Computed values

double perovskite Ca₂LaO₆Ta / DFT-PBEsol / volume 13.8 Å³/atom
HfMgN₂ (No. 156), ε_biax = -0.5% in the (112̄0) plane / DFT-PBEsol / volume 12.2 Å³/atom
CdZnTe2 (Pna21), -3.6% uniaxial strain along [001] / DFT-PBEsol / volume 30.1 Å³/atom
Cl₆CsNaTlY (No. 216) / PET-OMAD-S (machine-learned potential) / volume 29.4 Å³/atom
Ca₂Hf₂O₃S₃ (No. 42) / PET-OMat-S (machine-learned potential) / volume 17.9 Å³/atom
Sn₃Y₂ (No. 63) / PET-OMat-S (machine-learned potential) / volume 28.6 Å³/atom
AsLaPt (No. 109) / DFT-PBEsol / volume 22.1 Å³/atom
Al₄CoNi₂Pt (No. 38) / MACE-MPA-0 (machine-learned potential) / volume 12.6 Å³/atom